{"compound": "reaction MoCp(CO)2(NO)* → Mo(CO)2(NO)* + (Cp)* on Mo(321) precovered with 10.8 NH per nm²", "system": "cell cross-section 1.67 nm^2", "method": "harmonic transition-state theory on rev-vdW-DF2", "remark": "this method missed its lab check on clean surfaces' barriers; the surface itself rearranges; an adsorbed state may be short-lived; it may split as it lands; the barrier may be far too high, as the path may not begin at the reactant's lowest pose; only an estimate, as no saddle converged; may be too fast, as any rise to the separated fragments isn't counted", "lg(k_fwd/s⁻¹) at 200 °C": -7.6, "lg(k_fwd/s⁻¹) at 300 °C": -4.1, "lg(k_fwd/s⁻¹) at 400 °C": -1.6}
{"compound": "a shorted capacitor of polar (Pca21) Hf0.5Zr0.5O2 (111) between Ru(0001) electrodes", "system": "6 cation planes thick, ordered alloy, hcp Ru strained to fit the film, abrupt single-domain model, polarization counted from cubic fluorite, with Ge in place of all the outermost cations at its top interface, polarized toward the top interface", "method": "r2SCAN+rVV10", "remark": "not checked against measurements; the film became distorted at an interface", "change in electron barrier height at the top interface relative to the stoichiometric interface [eV]": 0.28}
{"compound": "CuCl(110) slab", "system": "reaction Cu* + Cl* + dmpe(g) → Cu vacancy + CuCl(dmpe)(g) (dmpe = 1,2-bis(dimethylphosphino)ethane) at a top Cu atom (originally bonded to 3 Cl), 1.60 nm^2 surface supercell", "method": "RPBE//r2SCAN+rVV10", "remark": "not checked against measurements; the whole slab distorted, so it may not be the real surface", "overall reaction energy per atom removed [eV]": -0.73}
{"compound": "Ir", "space_group": "Fm-3m, No. 225", "system": "atomic nitrogen adsorbed on the (111) surface, (332) vicinal, no reconstruction, step B (close-packed, triangular microfacet), 12.5 Å terraces, 1 N/8.1 Å of step", "method": "RPBE on rescaled PBEsol geometries", "remark": "the same calculation in r2SCAN+rVV10 missed its lab check", "terrace-to-step segregation energy (lowest-energy site on each, positive for enrichment at steps) [eV]": 0.44, "change in step formation energy per unit length when N moves from a terrace site to a step site [meV/Å]": -54, "log10 enrichment factor of the preferred step site over the preferred terrace site from dilute-limit Boltzmann statistics at 25 °C": 7.5, "log10 enrichment factor of the preferred step site over the preferred terrace site from dilute-limit Boltzmann statistics at 200 °C": 4.7, "log10 enrichment factor of the preferred step site over the preferred terrace site from dilute-limit Boltzmann statistics at 400 °C": 3.3}
{"compound": "a-InGaZnO4 (6.9 OH/nm²)", "system": "C atom (in C5H8InO3; bonded to 3 H and C; one of 2 alike) of the adsorbed product of the step O-In(acac)2* + H2O → O-In(OH)(acac)* + Hacac (earlier: In(acac)3 binds at O-H and loses acac as Hacac), coverage 0.86 × 10¹⁴ cm⁻²", "method": "r2SCAN+rVV10", "remark": "one small patch, and a learned potential made the glass; the surface is metastable, as it has a lower form; the product may have lower forms", "height along the surface normal, measured from the adsorbate-free slab's topmost heavy atom [Å]": 1.5}
{"compound": "BP (F-43m) with Si on 3.12% of the B sites (1.3×10²¹ cm⁻³)", "system": "periodic array of neutral dopants, at the undoped r2SCAN lattice, no spin-orbit coupling", "method": "TASK on r2SCAN geometries", "remark": "not checked against measurements", "electron Fermi energy (EF − Ec) from the unperturbed host band structure at the same carrier concentration [eV]": 0.318, "D(EF) for rigid bands of the pure host at matched electron density [per eV per cm³]": 6.4e+21}
{"compound": "amorphous In-Ga oxide (In:Ga = 3:1)", "system": "O atom (of those within 4 Å) whose 1s level changes most at an O vacancy holding one H (charge -1; with two electrons trapped on metals)", "method": "r2SCAN meta-GGA", "remark": "such values missed their lab check; a learned potential made the glass; most sites may ionize in a larger cell; some sites aren't minima in HSE06; some sites include a lasting rearrangement of the glass; most sites are probably less stable than at charge +1", "average magnitude of C_Q = e²qQ/h for ¹⁷O over the 3 sites with a bonding environment of 3 In and 1 Ga [MHz]": 1.98}
{"compound": "single In_Ti substitutional defect in the first atomic layer of C54-TiSi2(131) with mixed Si/Ti termination", "system": "lattice parameters a < b < c", "method": "rev-vdW-DF2", "remark": "this method missed its lab check on pure metals", "In-on-Ti defect formation energy E_f (chemical potentials: gas-phase InH3 − 3/2 H2 for In, elemental solid for Ti) [eV]": -1.09, "solute segregation energy (zero at the corresponding site 4.6 Å deep, negative where this site is more stable) [eV]": -2.77}
{"compound": "short-circuited metal/ferroelectric/metal stack of wurtzite Al0.67Sc0.33N (0001) on Pt(111), topped by W(110)", "system": "8 cation planes thick, ordered alloy with zigzag chains of the rarer cation, fcc Pt and bcc W strained to fit the film, abrupt single-domain model, polarized away from the top interface, at the interface that the polarization points toward", "method": "r2SCAN+rVV10", "remark": "not checked against measurements; an electrode reconstructed", "areal density of contacts between aluminum in the film and platinum in the electrode [per nm²]": 7.2, "shortest Al(film)–Pt(electrode) distance [Å]": 2.52, "average Al(film)–Pt(electrode) contact distance [Å]": 2.53, "areal density of contacts between scandium in the film and platinum in the electrode [per nm²]": 14.5, "shortest Sc(film)–Pt(electrode) distance [Å]": 2.66, "average Sc(film)–Pt(electrode) contact distance [Å]": 3.12}
{"compound": "bare CoSi2(111), ending in a Si-Co-Si trilayer", "system": "Cl atom (in Cl2Ga; bonded to Ga) of reacted GaCl3 (split into Cl2Ga (on Co and Si) and Cl (on Co and Si)), coverage 0.91 per nm²", "method": "r2SCAN on r2SCAN+rVV10 geometries", "remark": "other products may be lower", "Bader atomic charge q(Cl) in the electronic ground state [e]": -0.53, "q_Bader(Cl) with the core hole (hole charge included) [e]": 0.07, "core-hole-induced increase in the adsorbate's Bader electron count (overestimates CT)": 0.67}
{"compound": "wurtzite-type AlN with gallium substituted on 4.17% and yttrium on 4.17% of the cation sites", "system": "zero stress, single Al44Ga2Y2N48 SQS, homogeneous polarization switching via the nonpolar h-BN-like phase", "method": "DFT (PBEsol)", "half the switched polarization along c [μC/cm²]": 130.3}
{"compound": "pristine monoclinic HfO2(001)", "system": "surface Hf atom (bonded to 5 O, and to F of the adsorbate; 0.9 Å below the adsorbate-free surface's top heavy atom) beside intact adsorbed NF3, coverage 0.95 × 10¹⁴ cm⁻²", "method": "r2SCAN ΔSCF on r2SCAN+rVV10 geometries", "remark": "its lab check passed, but had no case like this; the surface is metastable, as it has a lower form; its calibration, in a metal, may not carry over; at best metastable, as a reacted form is lower; less sure for a transition metal in a compound", "Hf 4f7/2 binding energy (referenced to the vacuum level of the adsorbate-free surface, calibrated to one measured line) [eV]": 22.23}